| compound | case | functional | remark | result |
|---|---|---|---|---|
| a-SiO2 slab with 4.1 surface OH per nm² | tricarbonyl(trimethylenemethane)ruthenium adsorbed on a full inhibitor layer of 1,2,4-triazole (bound by triazole + OH* → C2H2N3* + H2O; 3.4 per nm²), slab cell with a surface area of 1.45 nm² | transition-state theory on ωB97M-V//r2SCAN+rVV10 | not checked against measurements; one patch of a glass that a learned potential made; the slab has a lower form; with estimated vibrations | Arrhenius E_des for intact molecular desorption at 250 °C 0.53 eV; log10 of the first-order rate constant for molecular desorption in s⁻¹ at 150 °C 11.2; log10 of the first-order rate constant for molecular desorption in s⁻¹ at 250 °C 12.5 |
| amorphous In2O3 | O atom (bonded to 3 In; 3.72 Å from the defect) at interstitial H (charge -1; as a hydroxyl; nearest metals In at 2.9 Å, In at 2.9 Å, In at 2.9 Å, In at 3.0 Å and In at 3.0 Å) | HSE06 on r2SCAN geometries | such values missed their lab check; a learned potential made the glass; it may ionize in a larger cell; metals trap two of the electrons, and in HSE06 such forms are almost never as stable as charge +1; includes a lasting rearrangement of the glass | C_Q (e²qQ/h) of ¹⁷O 6.08 MHz |
| InGaZnO4 in the amorphous state | O atom (bonded to 2 Ga and 1 Zn; 3.58 Å from the defect) at interstitial H (charge -1; as H on metal; nearest metals In at 1.7 Å, Ga at 1.9 Å, Ga at 2.9 Å, In at 3.4 Å and In at 3.5 Å) | r2SCAN | not checked against measurements; a learned potential made the glass; usually not the lowest form at this charge; without the cell's charged background, about 0.2 eV higher per unit of positive charge; with the core hole its sign may differ | initial-state O 1s core-level binding energy shift relative to the O average in the defect-free film 0.24 eV; initial-state chemical shift of the O 1s XPS binding energy from the same atom's defect-free value -0.27 eV |
| monoclinic (P21/c) ZrO2 with Al on 3.12% and Sc on 3.12% of cation sites and compensating vacancies on 1.56% of O sites | relaxed lattice parameters and positions (zero stress), one Zr30AlScO63 SQS, no configurational averaging | r2SCAN | not checked against measurements | pseudocubic lattice parameter, shortest axis 5.153 Å; intermediate axis length of the pseudocubic unit cell 5.210 Å; longest pseudocubic lattice parameter 5.307 Å |
| gas-phase reaction SiF2(CH3)2 → SiF(CH2)(CH3) + HF | - | PBE0-D3(BJ) | - | imaginary frequency of the transition state (magnitude) 236 cm-1; length of the breaking C-H bond in the transition state 1.799 Å; length of the breaking Si-F bond in the transition state 2.314 Å; transition-state F–H distance for the bond being formed 1.004 Å |
| polar orthorhombic (space group No. 29) ZrO2 co-substituted with Gd (6.25% of cation sites) and Ge (3.12% of cation sites) plus compensating O-site vacancies (1.56% of O sites) | zero stress, single Zr29Gd2GeO63 SQS, homogeneous polarization switching via Pbcm, O ions crossing the cation planes | LDA | not checked against measurements | energy barrier for polarization reversal 120.9 meV per formula unit; reaction energy of polarization switching, E_final − E_initial, without dopant rearrangement 7.5 meV per formula unit; c-axis spontaneous polarization, half the polarization change on switching 70.4 μC/cm2 |
| H-terminated Si(111) except at the reaction site | reaction GeH4(g) → GeH3* + H* (dissociative adsorption) at two neighbouring top atoms (bare Si and bare Si), lateral cell area of 1.15 nm² | r2SCAN+rVV10 | - | formed Ge-Si bond length in the final state (FS) 2.38 Å; formed H-Si bond length in the final state (FS) 1.49 Å |
| gas-phase dissociative electron attachment e⁻ + Nb(NMe2)3 → Nb(NMe2)2 + NMe2⁻ | - | ωB97M-V//ωB97X-D3(BJ) | not checked against measurements | minimum energy thermochemically required for the reaction at 0 K 2.91 eV |
| fluorinated α-Al2O3(0001), with 5.1 terminal F and 5.1 bridging F per nm² | recoil ejection of AlF from the surface, kick along the outward normal to the group AlF as a whole, which has 2 Al-O and 1 Al-F bonds to the surface and whose Al lies 1.61 Å below the highest atom, 1.37 nm² cell at 0 K | r2SCAN | - | mean length of its Al-O bonds to the surface (before the kick) 1.75 Å; pre-kick Al-F surface-attachment bond length 1.87 Å; Al-F bond length within the group (before the kick) 1.63 Å; initial net Bader charge of the group 1.67 e; QTAIM charge of the kicked Al atom prior to the kick 2.50 e; average Bader charge on the bonded F neighbours prior to recoil -0.92 e |
| gaseous HfCl4(PMe3) | name: tetrachloro(trimethylphosphine)hafnium | ωB97M-V//ωB97X-D3(BJ) | not checked against measurements | vertical IE 9.51 eV; adiabatic ionization potential 8.47 eV; vertical electron affinity (VEA) 0.46 eV; adiabatic electron affinity EA_ad 0.88 eV; anion VDE 1.55 eV |
| GB diffusion of Ni in the Σ5 (310)[001] symmetric tilt GB of fcc Cu | - | r2SCAN | this method missed its lab check | substitutional nickel energy relative to the most stable nickel state there 0.00 eV; E(Ni_Cu + V_Cu pair) − E(most stable Ni state there) 0.69 eV; relative energy of the Ni interstitial or interstitialcy, referenced to the most stable Ni state there 0.30 eV |
| reaction Ru(chd)(CO)3* + O* → Ru(chd)(CO)2* + CO2* on Ru(0001) precovered with 7.5 O per nm² | 1.59 nm² cell, chd: 1,3-cyclohexadiene | harmonic transition-state theory on rev-vdW-DF2 | this method missed its lab check on clean surfaces' barriers; the barrier may be too low, as DFT didn't follow the whole path; DFT didn't follow the whole path; may be too fast, as any rise to the separated fragments isn't counted | log10 of the forward rate constant in s⁻¹ at 200 °C, per site at unit coverages -8.7; log10 of the forward rate constant in s⁻¹ at 300 °C, per site at unit coverages -4.9; log10 of the forward rate constant in s⁻¹ at 400 °C, per site at unit coverages -2.1 |